| Crystal | Symmetry | Method | Calculated band gap [eV] | measured |
|---|---|---|---|---|
| MnSiB₂O₆ | R3̄, no. 148 | r²SCAN+U | 5.18 | - |
| GaNiTa | P6₃/mmc, no. 194 | r²SCAN | 0.00 | - |
| Ca₃Sr₂Si₅ | Cmcm, no. 63 | r²SCAN | 0.00 | - |
| SnBi₂AgTlSe₂S₃ | P3m1, no. 156 | r²SCAN+rVV10 | 0.27 | - |
| AlInCu₂Se₄ | I4̄, no. 82 | r²SCAN | 0.69 | - |
| YWN3 | C2/c | HSE06 | 3.38 | - |
| MnKHTe | Cmcm, no. 63 | HSE06 | 2.18 | - |
| RhYN₂ | R3̄m, no. 166 | HSE06 | 2.32 | - |
| AlMg₂AsN₄ | I4̄, no. 82 | HSE06 | 4.62 | - |
| Cu2CdGeTe2S2 | C2 | r²SCAN | 0.41 | - |
| MgCa₂Te₃ | P3̄m1, no. 164 | G0W0 with spin-orbit coupling | 3.03 | - |
| AlAsO₄ | Cmmm, no. 65 | HSE06 | 3.74 | - |
| α-quartz SiO2 | P3121 | HSE06 | 7.78 | band gap 8.9 eV (hexagonal, direct) |
| Be₃ZnSe₄ | Pmn2₁, no. 31 | DD-RSH-CAM with spin-orbit coupling | 4.25 | - |
| In3Te | Im-3m | r²SCAN+rVV10 | 0.00 | - |
| SnGeO₃ | R3̄, no. 148 | HSE06 | 3.72 | - |
| orthorhombic LaP₅O₁₄ | - | HSE06 | 7.54 | - |
| Ga₂InN₃ | Cc, no. 9 | DD-r²SCANH with spin-orbit coupling | 2.24 | - |
| Sn₃PbO₈ | Immm, no. 71 | G0W0 with spin-orbit coupling | 2.24 | - |
| SnSe | P41212 | HSE06 | 0.90 | SnSe (B29, Pnma): band gap 0.88 eV |
| AlSiSe | R-3m | HSE06 | 1.76 | - |
| W₄Al₃CoY₄O₂₄ | P1, no. 1 | r²SCAN+rVV10 | 1.83 | - |
| KH | Cmcm, no. 63 | HSE06 | 3.84 | - |
| Ga₃₀CdP₃₀S | R3, no. 146 | r²SCANh | 2.32 | - |
| Ti₃Bi₄O₁₂ | I4̄3d, no. 220 | r²SCAN | 4.19 | Ti3Bi4O12 (phase not stated): band gap 3.1 eV |
| CsCdP | Cmce | HSE06 | 1.36 | - |
| ZnCd₂HgSb₄ | P2₁, no. 4 | r²SCANh | 0.42 | - |
| Cs₄Sr₄As₃O₁₂B | R3, no. 146 | DD-r²SCANH with spin-orbit coupling | 6.72 | - |
| VAlO₄ | R3̄, no. 148 | HSE06 | 4.52 | - |
| Sn₂SbTe₂ | R3m, no. 160 | r²SCAN+rVV10 | 0.23 | - |
| CaMn2N2 | P-3m1 | r²SCAN | 0.37 | - |
| GeSbS | Pnna | HSE06+D3 | 1.81 | - |